DFT results

- wurtzite InAs [P63mc], +2% uniaxial strain along [1-100]: PBE lattice constant a 4.426 Å, lattice constant c 7.152 Å, density 5.266 g/cm³, mean distance to the nearest neighbour 2.684 Å, shortest distance from As to its first shell of neighbours 2.684 Å, longest distance from As to its first shell of neighbours 2.699 Å; vs experiment: unstrained InAs (F-43m): density 5.5 g/cm³ (solid at its melting point); unstrained InAs (wurtzite, P63mc): a = 4.274 Å